{"compound": "ordered Ga₀.₈₇₅Al₀.₁₂₅As", "space_group": "F4̄3m", "system": "Mg interstitial (Mgᵢ), ordered alloy", "method": "HSE06", "dNN(Mg–As) at q = +2 [Å]": 2.53}